Simulation summary

tetragonal CdZnTe2 (space group I-42d), (1 1 0) slab
functional: the study of adsorption in HSE06+D4 (starting from r²SCAN+rVV10's structures)
E_ads(O) from HSE06+D4: 2.01 eV
E_ads(S) from HSE06+D4: 0.53 eV
difference in adsorption energies ΔE_ads(O) − ΔE_ads(S) from D4-corrected HSE06: 1.479 eV

monoclinic Hf2CoGe2 (space group C2/m), (2 0 -1) slab
functional: the study of adsorption in HSE06+D4 (starting from r²SCAN's structures)
E_ads(O) from HSE06+D4: -1.82 eV